tetragonal SrTiO3 [I4/mcm], vacancy of O next to a vacancy of Ti, charge -1, spin 1/2, on the O site with 4 Sr and 2 Ti at a mean 2.49 Å, about C1 symmetry, nucleus: Sr with 11 O at 2.49 to 2.92 Å, 2.49 Å from the atom with the most spin
functional: HSE06 hybrid DFT
remark: this charge is never the stable one; some of the distortion may be the host's own
quadrupole coupling eQVzz/h of ⁸⁷Sr: -24.8 MHz
field-gradient asymmetry η: 0.10
net spin on the atom (in its Voronoi cell): -0.004 electrons
net s spin on the atom (in its PAW sphere): -0.002 electrons
net d spin on the atom (in its PAW sphere): -0.003 electrons

gas-phase dissociative electron attachment e⁻ + Si(tBu)F2 → Si(tBu)F⁻ + F
functional: B2GP-PLYP-D3(BJ)//ωB97X-D3(BJ)
remark: not checked against measurements
thermochemical threshold energy at 0 K: 4.72 eV

amorphous InGaZnO_x (In/Ga/Zn molar ratio 1/1/2), Zn atom (neighbours O at 1.87, 1.91 and 1.97 Å; nearest metal Ga at 3.05 Å; 2.57 Å from the defect) at an O vacancy (charge +1; the missing O was bonded to 2 Ga and 1 Zn; nearest metals Ga at 1.9 Å, Zn at 2.6 Å, Ga at 2.9 Å, Zn at 3.1 Å and Zn at 3.2 Å)
functional: HSE06 on r2SCAN geometries
remark: a learned potential made the glass; this form is never the stable one in HSE06
net s spin on the atom (in its PAW sphere): 0.004 electrons
net p spin on the atom (in its PAW sphere): 0.008 electrons
net d spin on the atom (in its PAW sphere): 0.006 electrons

Li2AuGe [#216], DFT-r2SCAN optimised crystal structure
functional: LAK
ballistic conductance per area (across the (001) plane): 0.682 ×10¹⁵ S/m²
ballistic conductance per area (across the (110) plane): 0.678 ×10¹⁵ S/m²
ballistic conductance per area (across the (111) plane): 0.692 ×10¹⁵ S/m²

adsorbed SiF4 on a bare monoclinic ZrO2 (-111) surface, not dissociated, surface concentration 0.75E14 cm-2
functional: r2SCAN+rVV10
remark: at best metastable, as a reacted form is lower in r2SCAN+rVV10
net Bader charge on the adsorbate: -0.04 e
vacuum level shift on adsorption: 0.67 eV

clean copper (111) versus OH-terminated amorphous Al2O3 (7.2 OH/nm²), initial uptake of HfCl4 after the inhibitor pyridine (100 Pa; a full layer wherever it stays), precursor partial pressure 10 Pa
functional: transition-state theory on rev-vdW-DF2//r2SCAN+rVV10 (no better than guessing on published processes)
remark: this method missed its lab check on sticking probabilities; first steps on ideal surfaces, not a film's selectivity; one patch of a glass that a learned potential made; the limits are for a further step that takes 1 s or no time; the slab has a lower form; this approach missed its lab check on selectivity; uptake on Al2O3 may be too high; uptake on Cu(111) is rough
lower limit of log10 of the uptake rate on Cu(111) over that on Al2O3 (150 °C): -8.8
lower limit of log10 of the uptake rate on Cu(111) over that on Al2O3 (250 °C): -10.2
lower limit of log10 of the uptake rate on Cu(111) over that on Al2O3 (350 °C): -11.1
upper limit of log10 of the uptake rate on Cu(111) over that on Al2O3 (150 °C): 0.0
upper limit of log10 of the uptake rate on Cu(111) over that on Al2O3 (250 °C): 0.0
upper limit of log10 of the uptake rate on Cu(111) over that on Al2O3 (350 °C): -0.1

Cl adlayer on the Si-terminated NiSi2(111) surface, lateral cell area: 1.15 nm²
functional: optB88-vdW//rev-vdW-DF2
remark: not checked against measurements; the surface itself rearranges; may be far too high, as forms that rebuild the surface were set aside
mean formation energy per adsorbate (12.2 per nm², against Cl2(g)): -1.52 eV
mean formation energy per adsorbate (13.0 per nm², against Cl2(g)): -1.36 eV

bare Mo(110), reaction IMe → C5H7N2* + H* (by C-H scission; IMe = 1,3-dimethylimidazol-2-ylidene), 1.12 nm² cell, gas at 10 Pa
functional: transition-state theory on r2SCAN+rVV10
remark: this method missed its lab check on sticking probabilities
Arrhenius activation energy of the reaction from the adsorbed state (250 °C): 0.81 eV
log10 of the prefactor of the reaction from the adsorbed state in s⁻¹ (250 °C): 12.8
log10 of the rate constant of the reaction from the adsorbed state in s⁻¹ (250 °C): 5.0
log10 of the reverse rate constant in s⁻¹ (250 °C): -0.1
log10 of the reaction probability per collision (250 °C): 0.0

antimony-doped HfO2 in the polar Pca2_1 phase, Sb on 18.8% of cation sites with compensating V_O on 4.69% of O sites, stress-free, one Hf26Sb6O61 SQS, homogeneous ferroelectric reversal, oxygen shifting across the cation planes via the Pbcm phase
functional: DFT-LDA
remark: not checked against measurements
switching barrier: 169.5 meV per formula unit
energy of the reversed state relative to the start, with the dopants left in place: 50.1 meV per formula unit
spontaneous polarization (half the charge switched along c): 73.2 μC/cm²

gas-phase silylation Ru(C2H5)Cp(CO)2 + SiHCl3 → Ru(SiCl3)Cp(CO)2 + C2H6
functional: transition-state theory with Eckart tunneling on r2SCAN-D4//ωB97X-D3(BJ)
remark: not checked against measurements; part of the path wasn't followed, so the barrier may be higher
log10 of the rate constant in cm³ molecule⁻¹ s⁻¹ (100 °C, high-pressure limit): -35.8
log10 of the rate constant in cm³ molecule⁻¹ s⁻¹ (200 °C, high-pressure limit): -31.5
log10 of the rate constant in cm³ molecule⁻¹ s⁻¹ (300 °C, high-pressure limit): -28.6
log10 of the rate constant in cm³ molecule⁻¹ s⁻¹ (400 °C, high-pressure limit): -26.6

CaAgBi [#194], DFT-r2SCAN optimised crystal structure
functional: HSE06 + Boltzmann transport with a constant relaxation time
remark: the same calculation in r2SCAN missed its lab check on Hall coefficients for a constant mean free path; without dispersion, so weakly bound layers or chains may lie too far apart; its Fermi surface is small, so slight doping could change this greatly; the mean Hall coefficient's sign depends on the scattering that is assumed; so anisotropic that a polycrystal's value can lie far from the mean
ordinary weak-field Hall coefficient at 295 K (negative if electron-like) (field along a): -1090 ×10⁻¹⁰ m³/C
ordinary weak-field Hall coefficient at 295 K (negative if electron-like) (field along c): -4390 ×10⁻¹⁰ m³/C
ordinary weak-field Hall coefficient at 295 K (negative if electron-like) (averaged over directions): -2190 ×10⁻¹⁰ m³/C

gas-phase dissociation Ir(MeCp)(C2H4)2⁺ → Ir(C2H4)2 + MeCp⁺
functional: ωB97M-V//ωB97X-D3(BJ)
remark: not checked against measurements; a ground state's spin is unsure
dissociation energy at 0 K: 4.88 eV

a Ge dangling bond (backed by two Si and one Ge) near the interface of SiO2 on relaxed Si0.75Ge0.25(001), 0.9 Å into the Si0.75Ge0.25 from interface 1, total charge +1, reaction: Ge-H + H in a bond of the channel → bare Ge + H2
functional: HSE06 hybrid DFT
remark: one path at one site in one model; this method missed its lab check
forward barrier: 1.11 eV
reverse barrier: 0.42 eV
reaction energy (final less initial state): 0.69 eV

the reaction SiClCH3* → SiCH3* + Cl* on Co(0001)
functional: optB88-vdW//rev-vdW-DF2
remark: the same calculation in rev-vdW-DF2 missed its lab check
activation barrier from the adsorbed reactant: 0.07 eV

gas-phase ion-pair formation e⁻ + SiCl2(SMe2) → SiCl2⁻ + Me2S⁺ + e⁻
functional: CCSD(T)//ωB97X-D3(BJ)
remark: not checked against measurements
thermochemical threshold energy at 0 K: 8.18 eV

gaseous Zn(OiPr), name: isopropoxozinc
functional: binary-encounter-Bethe (BEB) theory on Hartree-Fock orbitals with an ωB97M-V threshold
remark: not checked against measurements
peak total electron-impact ionization cross section: 12.3 Å²
electron energy at the peak of the ionization cross section: 81 eV

oxygen-vacancy–fluorine complex near the interface of an amorphous Al2O3 film on amorphous InGaZnO4, 1.2 Å deep in a-Al2O3, measured from interface 1
functional: HSE06 hybrid DFT
remark: one site in one model; includes a wider rearrangement of the stack; a lower structure may be missing; not checked against measurements
binding energy (positive if bound) relative to a free F atom (Fermi level at the VBM of amorphous InGaZnO4): 1.95 eV
binding energy (positive if bound) relative to a free F atom (Fermi level at mid-gap of amorphous InGaZnO4): 3.26 eV
binding energy (positive if bound) relative to a free F atom (Fermi level at the CBM of amorphous InGaZnO4): 4.58 eV

[Fe(NH3)5(H2O)]2+ in water, octahedral geometry, quintet state
functional: ωB97M-V/SMD//B3LYP-D4 with no outer waters
HOMO energy: -8.195 eV
LUMO energy (may be a diffuse state): 0.640 eV
continuum solvation energy: -788.1 kJ/mol
dipole moment (about the center of mass): 1.79 D

Se + I system (two neutral atoms in free space), lowest-lying state found, central collision (b = 0), energy in the centre-of-mass frame
functional: scalar-relativistic r2SCAN
remark: not checked against measurements
distance of closest approach (at 1 eV): 1.963 Å
distance of closest approach (at 3 eV): 1.880 Å
distance of closest approach (at 10 eV): 1.709 Å
distance of closest approach (at 30 eV): 1.485 Å
distance of closest approach (at 100 eV): 1.189 Å
distance of closest approach (at 300 eV): 0.925 Å

amorphous InGaZnO4 (cooled at 270 K/ps), Ga atom (bonded to 5 O; 3.37 Å from the defect) at an O vacancy (charge 0; the missing O was bonded to 2 In and 1 Ga; nearest metals In at 1.7 Å, In at 2.1 Å, Ga at 2.4 Å, Ga at 3.1 Å and Ga at 3.4 Å)
functional: r2SCAN meta-GGA
remark: not checked against measurements; a learned potential made the glass; the structure isn't a minimum in HSE06; with the core hole its sign may differ
initial-state Ga 1s binding-energy shift (relative to its element's mean in the defect-free film): 0.10 eV
initial-state Ga 1s binding-energy shift (relative to the same atom without the defect): -0.02 eV

splitting of the silicon model compound SiH2(OH)-SiF3 at the Si-Si bond by the OH⁻ anion in water, 1 M etchant, 3 more waters treated explicitly, associative channel
functional: r2SCAN-D4/SMD//B3LYP-D4
remark: this method missed its lab check; the change with temperature is unreliable
log10 of the Eyring rate per bond in s⁻¹ (80 °C, 1 mol/L of etchant): 5.8

polar o-phase (Pca21) Hf0.5Zr0.5O2 (001) film with 6 layers of metal ions and vacuum on both sides, polar c axis, alternating Hf and Zr planes, 1 HCl adsorbed on each surface per 26 Å² cell, surfaces labeled by the as-cut polarization
functional: r2SCAN+rVV10
remark: not checked against measurements; the film left that phase as it relaxed, and what it became depends on the search
mean bond length of OH bound to 2 cations (at the polarization's negative face): 2.07 Å
mean Bader charge of OH bound to 2 cations (at the polarization's negative face): -0.65 e

amorphous Ga-Zn oxide (Ga:Zn = 5:1), O atom (neighbours Ga at 1.83 Å (which has 4 O), Ga at 1.97 Å (5 O), Zn at 2.00 Å (3 O); 3.5 Å from the defect) at an O vacancy holding one H (charge 0; as H on metal; the missing O was bonded to 3 Ga; nearest metals Ga at 1.8 Å, Ga at 1.9 Å, Ga at 2.8 Å, Ga at 2.9 Å and Zn at 3.4 Å)
functional: r2SCAN meta-GGA
remark: not checked against measurements; a learned potential made the glass; the structure isn't a minimum in HSE06; this form is never the stable one in HSE06
isotropic ¹⁷O hyperfine coupling: -28.8 MHz
principal ¹⁷O hyperfine value (smallest in size): -23.1 MHz
principal ¹⁷O hyperfine value (middle in size): -23.1 MHz
principal ¹⁷O hyperfine value (largest in size): -40.2 MHz

amorphous InGaZnO_x (In/Ga/Zn molar ratio 1/2/1), Ga atom (bonded to 5 O at 1.90 to 2.01 Å), sample 1, generated by quenching, no defect introduced
functional: HSE06 on r2SCAN geometries
remark: such values missed their lab check; a learned potential made the glass
quadrupole coupling C_Q of ⁷¹Ga: 14.6 MHz